DFT results

Calculations on neutral Vac_Bi in BiInSe₂ in C2/m with r2SCAN+rVV10 yield a change in total supercell magnetisation on introducing a vacancy of 0.00 Bohr magnetons.
Calculations on neutral Vac_Ni in NiAsO₃ in P1 with r2SCAN+U yield a change in total supercell magnetisation on introducing a vacancy of 3.99 Bohr magnetons.
With r²SCAN, we obtain for a neutral Ga vacancy in YPd3Ga2 in P63/mmc a change in total supercell magnetisation on introducing a vacancy of 0.00 Bohr magnetons.
Calculations on neutral Vac_Cu in CuHg₂InSe₄ in I4̄2m with r²SCAN yield a change in total supercell magnetisation on introducing a vacancy of 0.00 Bohr magnetons.
Calculations on neutral Vac_Mo in CaMo₅O₈ in P2₁/c with r²SCAN yield a change in total supercell magnetisation on introducing a vacancy of 0.00 Bohr magnetons.
With r²SCAN, we obtain for neutral Va_Ga in V₄GaSnC₂ in Pmmn a change in total supercell magnetisation on introducing a vacancy of 0.00 Bohr magnetons.
With r2SCAN+rVV10, we obtain for neutral Vac_Ta in Cs₂TaNiTe₄ in C2/c a change in total supercell magnetisation on introducing a vacancy of -1 Bohr magnetons.
Calculations on a neutral O vacancy in Ca5Al2Si3O14 in C2/c with r²SCAN yield a change in total supercell magnetisation on introducing a vacancy of 0.00 Bohr magnetons.
With r²SCAN, we obtain for a neutral O vacancy in Sc3InO6 in R3 a change in total supercell magnetisation on introducing a vacancy of 0.00 Bohr magnetons.
With r²SCAN, we obtain for a neutral Al vacancy in BaAg3Al5 in Cmcm a change in total supercell magnetisation on introducing a vacancy of 0.00 Bohr magnetons.
Calculations on neutral Vac_Cu in Cu₃SbSe₄ in Pmn2₁ with r²SCAN yield a change in total supercell magnetisation on introducing a vacancy of 0.00 Bohr magnetons.
With r²SCAN, we obtain for a neutral Bi vacancy in BiInO3 in Pna21 a change in total supercell magnetisation on introducing a vacancy of 1 Bohr magnetons.
Calculations on neutral Vac_Te in Ag₂InGaTe₄ in I4̄ with r2SCAN+rVV10 yield a change in total supercell magnetisation on introducing a vacancy of 0.00 Bohr magnetons.
Calculations on neutral Vac_Ga in defect chalcopyrite HgGa₂Se₄ with r²SCAN yield a change in total supercell magnetisation on introducing a vacancy of 1 Bohr magnetons.
Calculations on a neutral Cd vacancy in defect chalcopyrite CdIn2Se4 in I-4 with r2SCAN+rVV10 yield a change in total supercell magnetisation on introducing a vacancy of 0.00 Bohr magnetons.
Calculations on neutral Vac_O in Ag₂SiO₃ in P2₁2₁2₁ with r²SCAN yield a change in total supercell magnetisation on introducing a vacancy of 0.00 Bohr magnetons.
With r2SCAN+rVV10, we obtain for a neutral Se vacancy in AgCd2AlSe2S2 in Cm a change in total supercell magnetisation on introducing a vacancy of 0.00 Bohr magnetons.
With r²SCAN, we obtain for neutral Vac_O in Mn₂Mo₃O₈ in P6₃mc a change in total supercell magnetisation on introducing a vacancy of 0.00 Bohr magnetons.
Calculations on neutral Vac_Ga in LaPt₄Ga₆ in P6̄m2 with r²SCAN yield a change in total supercell magnetisation on introducing a vacancy of 0.00 Bohr magnetons.
Calculations on neutral Vac_Cd in KCd₂Sb₂ in P4/nmm with r2SCAN+rVV10 yield a change in total supercell magnetisation on introducing a vacancy of 0.00 Bohr magnetons.
With r²SCAN, we obtain for neutral Vac_In in BaIrIn₂ in Cmcm a change in total supercell magnetisation on introducing a vacancy of 0.00 Bohr magnetons.
Calculations on a neutral Ta vacancy in TaON in I41md with r²SCAN yield a change in total supercell magnetisation on introducing a vacancy of 0.00 Bohr magnetons.
With r²SCAN, we obtain for neutral Vac_Cu in BiCu₃Se₄ in I4̄2m a change in total supercell magnetisation on introducing a vacancy of 0.00 Bohr magnetons.
With r²SCAN, we obtain for neutral Vac_O in SrLaZnRuO₆ in P2₁ a change in total supercell magnetisation on introducing a vacancy of 0.30 Bohr magnetons.